Simulation summary

At the LDA level, Si2Ge3C (Imm2) (remark: without LO-TO splitting) shows a highest-frequency Γ mode without LO–TO splitting of 657 cm^-1.

According to HSE06, CuAl₃As₂Te₂ (P-4m2, no. 115) (remark: without LO-TO splitting) has a highest-frequency Γ mode without LO–TO splitting of 383 cm^-1.

At the PBEsol level, Hf4Ga2CN (P-3m1) shows a compression modulus of 158 GPa.

At the PBEsol level, the yttrium hafnium niobium oxide YHf₂NbO₈ (I-4, no. 82) shows a m_e* of 2.13 mₑ.

At the vdW-DF-cx level, Be2SeTe (I-42d) shows a min. optical phonon freq. at Γ (imag. as negative) of 107.8 cm^-1.

At the HISS level, SrMg2In (F-43m) shows a theoretical band gap of 0.00 eV.

According to evGW@r²SCAN, the lithium sodium indium chloride Li₂NaInCl₆ (R3, no. 146) (-2.4% biaxial strain in the (10-10) plane) has a theoretical band gap of 7.32 eV.

At the BLYP level, Mg₂La₂Ag₃AuIn₂ (C2, no. 5) (on the lattice of Mg2La2Ag3AuAl2) shows an average DOS within approximately ±0.2 eV of the Fermi level of 0.747 states/eV per atom.

At the GW (G0W0 from r²SCAN) level, Y6TeO12 (R-3) shows a theoretical band gap of 5.26 eV.

According to HSE06, δ′-NbN (+0.75% uniaxial strain along [1-100]) (remark: without LO-TO splitting) has a highest-frequency Γ mode without LO–TO splitting of 690 cm^-1.

At the r²SCAN level, In₄Si₃GeO₁₄ (Pm, no. 6) shows a theoretical minimum direct band gap of 2.987 eV.

According to PBEsol, the barium strontium oxide Ba₃Sr₄O₇ (Immm, no. 71) (-2.4% uniaxial strain along [001]) has a min. optical phonon freq. at Γ (imag. as negative) of 35.90 cm^-1, a mean electronic dielectric constant ε_∞ of 4.086 and a long-wavelength refractive index n_∞ averaged over polarisation directions of 2.021.

According to BEEF-vdW, Hf₃VC₂N₂ (P4mm, no. 99) (remark: doubtful: the cell isn't fully relaxed) has a heat of formation of -1.13 eV/atom.

According to PBEsol, Ca4PBiO (I4mm) (remark: doubtful) has an ε(0) of 24.2.

According to SevenNet-0 (machine-learned potential), the titanium niobium carbide TiNbC (Cm, no. 8) (remark: doubtful: the cell is unstable against strain in DFT) has a VRH shear modulus G of 64.71 GPa, an aggregate Young's modulus Y (VRH) of 172.2 GPa, a Poisson's ratio from the Hill-averaged bulk and shear moduli of 0.331, a polycrystalline P-wave velocity of 6.468 km/s, a polycrystalline transverse sound velocity of 3.252 km/s and an elastic-constant Debye temperature T_D of 452.4 K.

According to HSE06, Ni₂GeO₄ (Fd-3m, no. 227) has a cell parameter a of 8.230 Å, a calculated density of 6.054 g/cc, a mean NN distance of 1.858 Å, a d_min(Ni–first shell) of 2.061 Å and a longest Ni–neighbour distance in the first coordination sphere of 2.061 Å. In the lab, it shows a = 8.221 Å (spinel).